According to r2SCAN, the (311) surface of Heusler Co2MnSb [Fm-3m] has a work function of 4.17 eV. At the r2SCAN level, the (010) face of ErNiGeSi2 [Cmmm] (no spin) shows a surface energy of 1.54 J/m².